Calculated properties

- Al5P2AsSb2 (R3m): PET-OMat-S (machine-learned potential) volume 24.9 Å³ per atom
- GaIr2Hf (#139), -2.4% biaxial strain in the (001) plane: DFT-PBEsol softest optical mode frequency at q = 0 (negative if unstable) 123.6 cm⁻¹
- AgLaMgSi2 (#119): DFT-PBEsol softest optical mode frequency at q = 0 (negative if unstable) 96.11 cm⁻¹, phonon resistivity ρph perpendicular to c at room temperature 43.88 micro-ohm cm, phonon-limited electrical resistivity ρc at room temperature 27.89 micro-ohm cm, λ 0.445, electron mean free path (EMFP) at room temperature 5.658 nm
- GaMnGe (#129): DFT-r2SCAN a-axis lattice constant 4.013 Å, cell parameter along the c axis 5.898 Å, ρ 6.899 g/cc, average nearest-neighbor distance ⟨dNN⟩ 2.525 Å, shortest Ga–neighbor distance in the first coordination shell 2.486 Å, maximum first-shell Ga–neighbour separation r_max 2.839 Å; vs lab value: a = 3.963, c = 5.895 Å (Cu2Sb type)
- PbZnAg2Se4 (#82), on the lattice of Ag2ZnPbS4: DFT-HSE06 computed Eg 0.43 eV
- trichromium silicide (Cr3Si) (#225): DFT-PBEsol computed Eg 0.00 eV; vs lab value: Cr3Si (A15, Pm-3n): band gap = 0 eV (metallic, no gap)
- ordered Ta0.25Nb0.75As (#5): DFT-PBEsol enthalpy of formation -0.72 eV/atom
- CoAsO4 (#12): HSE06+D3(BJ) softest optical mode frequency at q = 0 (negative if unstable) 253.0 cm⁻¹
- RbK3Cl4F4 (#38): PET-MAD-S 1.6 (machine-learned potential) volume 22.7 Å³ per atom
- Al5InN4As2 (#146), +1.6% biaxial strain in the (0001) plane: PET-OMAD-S (machine-learned potential) strain-induced change in total energy 5.550 meV per atom, average in-plane stress (tensile positive) 3.562 GPa
- Cu2RhTi (#139): DFT-r2SCAN volume 13.0 Å³ per atom
- scandium(III) sulfide (Sc2S3) (#15): DFT-r2SCAN (remark: without LO-TO splitting) maximum zone-center phonon frequency (no LO-TO splitting) 361 cm⁻¹